DFT results

Within r²SCAN, monoclinic β-Ga₂O₃ (C2/m) with 4.17% of the Ga atoms replaced by Re (1.6×10²¹ cm⁻³) (ordered array of neutral impurities, 6 nearest-neighbor O, pure host's r2SCAN lattice, local symmetry Cs, spin-orbit coupling neglected) (remark: not checked against measurements; dopant states pin the Fermi level, so the carrier count is an estimate) is found to have a Fermi energy measured from the bottom of the conduction band of 0.587 eV.
Al-site Si complexed with N-site O (Si_Al–O_N) in wurtzite AlN in P6₃mc (charge +1, spin 1/2, about Cs symmetry, nucleus: Al with 4 N at 1.87 to 1.92 Å, 3.02 Å from the atom with the most spin, mean of 2 alike) was studied in PBEsol on HSE06 geometries (remark: this charge is never the stable one), where its quadrupole coupling constant CQ(²⁷Al) equals 4.17 MHz and its net spin within the atom's Voronoi cell equals 0.014 electrons.
Within TASK on r2SCAN geometries, Ge-doped AlSb (F-43m, 6.25% of Sb sites substituted, 1.1×10²¹ cm⁻³) (neutral dopants in a periodic supercell, lattice constants fixed at the undoped r2SCAN+rVV10 values, without SOC) (remark: not checked against measurements) is found to have an energy of the L valley above the CBM (undoped) of 0.373 eV, a L-valley energy shift with respect to the CB edge due to doping of -0.014 eV, a Γ-valley offset from the conduction band edge in the undoped material of 0.956 eV and a doping-induced shift of the Γ valley relative to the conduction band edge of -0.052 eV.
the aqueous cleavage of the Ge-Si bond of GeH2(SiH3)-SiH3 (a cluster model of SiGe) by OH⁻ (no further explicit waters, etchant at 1 mol/L, direct path with no adduct) was studied in ωB97M-V/C-PCM//B3LYP-D4 (remark: this method missed its lab check; with so few waters the separated reactants lie too high, so the etchant seems too reactive), where its G(reactant complex) − G(separated reactants) at 25 °C equals 19.8 kJ mol⁻¹, its free energy at 25 °C of the bond-cleaved intermediate with a new group on the centre, relative to the isolated reactants equals 20.6 kJ mol⁻¹, its free energy of the hydrogen-transfer transition state TS2 with respect to the isolated reactants at 25 °C equals 54.1 kJ mol⁻¹ and its relative free energy of the product complex (PC) at 25 °C, with the sum of the isolated reactants set to zero equals 6.2 kJ mol⁻¹.
Within r2SCAN-D4//ωB97X-D3(BJ), the gas-phase protolysis Ir(CH2CHCHCH2)Cp + HCOOH → Ir(CH2CHCHCH2)(HCOO) + CpH (remark: the same calculation in ωB97M-V missed its lab check on activation energies; the saddle lies below the separated products) is found to have an activation enthalpy ΔH‡ at 298 K for the singlet pathway from isolated reactants of 99.3 kJ mol⁻¹.
gaseous W(CO)4(NMe3) (name: tetracarbonyl(trimethylamine)tungsten) was studied in ωB97M-V//ωB97X-D3(BJ), where its excess-electron orbital RMS radius (optimised anion) equals 2.2 Å.
Within r2SCAN+rVV10, the reaction F* + H* → HF(g) (recombinative desorption) at two neighbouring top atoms (Si-F and Si-H) on (0001)-oriented 4H-SiC with an otherwise H-saturated surface (0.98 nm² supercell) is found to have a change in outward dipole moment per cell from the pre-reaction to the post-reaction surface (any gaseous product removed) of 0.06 e Å.
Ga-site Mg complexed with O-site Cl (Mg_Ga–Cl_O) in beta-Ga₂O₃ (charge +1, spin 1/2, on the O site with 3 Ga at a mean 1.91 Å and the Ga site with 6 O at a mean 2.00 Å, about C1 symmetry, nucleus: Cl with 2 Ga at 2.24 to 2.40 Å and 1 Mg at 2.40 Å, part of the defect, 3.14 Å from the atom with the most spin) was studied in HSE, where its ³⁵Cl NQCC equals -19.1 MHz, its asymmetry of the EFG tensor equals 0.56 and its net spin within the atom's Voronoi cell equals -0.001 electrons.
the binding of neutral C₆H₉N₃O₂ to [Zr(OH)₄(H₂O)₂] in water yielding [Zr(C₆H₈N₃O₂)(OH)₃] and 3 H₂O (ligand, in any protonation state: L-histidinate) was studied in r2SCAN-D4/SMD//B3LYP-D4 with no outer waters (remark: not checked against measurements, and ωB97M-V/SMD's mean absolute error on binding constants is 9.3 log units), where its log K at 25 °C equals 8.9.
CH3 adsorbed on Al-terminated θ-CuAl2(001) precovered with 2.2 Me-amd per nm² (1.83 nm² cell, Me-amd: N,N'-dimethylacetamidinate) was studied in rev-vdW-DF2 (remark: the layer has a lower arrangement that the search missed), where its q_Bader(ads) equals -0.75 e, its ΔΦ_ads equals 0.09 eV and its highest harmonic vibrational frequency of the adsorbate equals 3021 cm-1.
A C atom (in C8H20N2Si; bonded to 3 H and C; one of 4 alike) of reacted SiH2(NEt2)2 (split into C8H20N2Si (on Ir) and 2 × H (on Ir)) on bare Ir(111) (coverage 0.63 per nm²) was studied in RPBE ΔSCF on r2SCAN+rVV10 geometries (remark: its lab check passed, but had no case like this; other products may be lower; a charge-transfer final state, so the main line may lie higher), where its binding energy of the C 1s photoemission line (zero at the Fermi level, calibrated using one measured line) equals 284.87 eV.
Within LAK on r2SCAN geometries, an O atom (bonded to 2 Ga and 1 Zn; 2.88 Å from the defect) at an O vacancy holding one H (charge +1; as H on metal; the missing O was bonded to 2 Ga and 1 Zn; nearest metals Ga at 1.8 Å, Zn at 2.2 Å, Ga at 2.9 Å, Zn at 3.1 Å and Zn at 3.2 Å) in amorphous 1:1:2 indium-gallium-zinc oxide (remark: such values missed their lab check; a learned potential made the glass; includes a lasting rearrangement of the glass) is found to have a NQCC C_Q for ¹⁷O of 4.97 MHz.
An O atom (neighbours Ga at 1.96 Å (which has 4 O), Ga at 1.97 Å (4 O), In at 2.18 Å (5 O), In at 2.38 Å (6 O); 2.25 Å from the defect) at an O vacancy (charge +2; the missing O was bonded to 1 In and 2 Ga; nearest metals Ga at 2.1 Å, In at 2.3 Å, Ga at 3.1 Å, Ga at 3.5 Å and In at 3.6 Å) in amorphous oxide of In and Ga in the atomic ratio 1:5 was studied in HSE06 ΔSCF on r2SCAN geometries (remark: not checked against measurements; a learned potential made the glass; without the cell's charged background, about 0.2 eV higher per unit of positive charge), where its O 1s binding energy relative to the average for oxygen in the defect-free film equals 1.16 eV.
O-site Se (Se_O) in monoclinic HfO₂ in P2₁/c (charge -1, spin 1/2, on the O site with 3 Hf at a mean 2.08 Å, about C1 symmetry, nucleus: Hf with 7 O at 2.05 to 2.27 Å, 5.53 Å from the atom with the most spin) was studied in PBEsol on HSE06 geometries (remark: hardly checked against measurements for such a metal; the orbital term is left out, and may be large; the isotropic part lacks core polarization), where its isotropic hyperfine coupling constant of ¹⁷⁷Hf equals 12.7 MHz and its dipolar ¹⁷⁷Hf hyperfine coupling constant T (A∥ = a_iso + 2T) equals -0.37 MHz.
As at the Si site with added H near the interface of a HfO₂/SiO₂ bilayer on Si₀.₇₅Ge₀.₂₅(001) strained to match Si (interface 1 (upper (001) face of Si₀.₇₅Ge₀.₂₅ under SiO₂), 3.1 Å into Si₀.₇₅Ge₀.₂₅) was studied in r²SCAN (remark: one site in one model; the passivant doesn't stay bonded at the defect; not checked against measurements), where its H binding energy (positive if bound) relative to interstitial H 6.6 Å into Si₀.₇₅Ge₀.₂₅, Fermi level at the Si₀.₇₅Ge₀.₂₅ VBM equals 0.22 eV, its H trapping energy relative to the H interstitial 6.6 Å into Si₀.₇₅Ge₀.₂₅ (positive = bound), EF at the gap center of Si₀.₇₅Ge₀.₂₅ equals 0.79 eV and its H trapping energy relative to the H interstitial 6.6 Å into Si₀.₇₅Ge₀.₂₅ (positive = bound), EF = EC of Si₀.₇₅Ge₀.₂₅ equals 0.81 eV.
an intermediate of the gas-phase protolysis Pt(MeCp)(CH3)2Cl + HCl → Pt(MeCp)(CH3)Cl2 + CH4 (singlet spin state, no reacting bonds other than Pt–C (old) and H–C (new)) was studied in ωB97X-D3(BJ), where its H-C internuclear distance for the bond formed in going from reactants to products equals 1.15 Å and its hydrogen-carbon bond order from Mayer analysis for the bond that the reaction forms equals 0.70.